r2SCAN predicts that B2 La3 N3 (110) in #10 has an E_ads of intact N2 with the calculation's own functional of -0.53 eV.